Au on Si's site in alpha-Si3N4 in P31c (on the 6c site with 4 N neighbours at a mean 1.74 Å) was studied in DD-RSH-CAM (remark: the carriers may be the host's own; a charge may not be stable; a further charge may be stable), where its q_max (stable charge states) equals 3 e.

Barium-site germanium in rhombohedral BTO was studied in HSE (remark: a further charge may be stable), where its q_max (stable charge states) equals 2 e and its lowest stable charge state equals 0.00 e.

Within DD-RSH-CAM, Sn on Te's site in trigonal Te in P3121 (remark: a further charge may be stable; this method missed its lab check) is found to have a q_max (stable charge states) of 0.00 e and a lowest stable charge state of -2 e.

Within HSE, lithium-site magnesium in LiNbO3-type lithium tantalate (remark: a further charge may be stable; this method missed its lab check) is found to have a q_max (stable charge states) of 1 e and a lowest stable charge state of 0.00 e.

Within DD-RSH-CAM, interstitial chromium in zincblende aluminum phosphide (remark: a lower state may be missing; a further charge may be stable; this method missed its lab check) is found to have a q_max (stable charge states) of 2 e and a lowest stable charge state of 0.00 e.

Within dielectric-dependent range-separated hybrid r2SCAN, Ti_ad on free-standing ML GaSe is found to have an upper end of the range of stable charges of 2 e and a most negative stable charge state of -1 e.

Ru on B's site in Al7BN8 in Cm (an ordered alloy) was studied in HSE, where its q_max (stable charge states) equals 2 e and its lowest stable charge state equals -2 e.

Hafnium-site barium in o-hafnia in #29 was studied in DD-RSH-CAM (remark: a further charge may be stable), where its q_max (stable charge states) equals 0.00 e and its lowest stable charge state equals -2 e.

Tantalum-site rhenium in B-tantala was studied in HSE, where its q_max (stable charge states) equals 2 e.

Gallium-site ruthenium in CuAu-ordered Ga0.5Al0.5As in #115 (ordered phase of the alloy) was studied in r2SCAN with HSE06 band edges, where its q_max (stable charge states) equals 1 e.

Within HSE, interstitial aluminum in zincblende Ge0.5Si0.5 (remark: a lower state may be missing; a charge may not be stable; a further charge may be stable; this method missed its lab check) is found to have a q_max (stable charge states) of 1 e.

Interstitial Co in Ta3N5 in Cmcm was studied in HSE (remark: a lower state may be missing; a further charge may be stable; this method missed its lab check), where its q_max (stable charge states) equals 2 e and its lowest stable charge state equals 0.00 e.

Within DD-RSH-CAM, aluminum-site tantalum in YAl3N4 in #8 (ordered-alloy cell, site 2a, N coordination number 4, mean interatomic distance to these N atoms 1.95 Å) is found to have a q_max (stable charge states) of 2 e.

Within DD-RSH-CAM, interstitial copper in rutile titanium dioxide in #136 (remark: a further charge may be stable; a lower state may be missing; this method missed its lab check) is found to have a q_max (stable charge states) of 3 e and a lowest stable charge state of 0.00 e.

Within HSE, interstitial boron in ordered InAs0.25P0.75 in #215 (ordered phase of the alloy) (remark: a charge may not be stable; a lower state may be missing; this method missed its lab check) is found to have a q_max (stable charge states) of 3 e.

Within HSE, fluorine-site sulfur in rhombohedral yttrium oxyfluoride (remark: a further charge may be stable; not checked against measurements) is found to have a q_max (stable charge states) of 5 e and a lowest stable charge state of -1 e.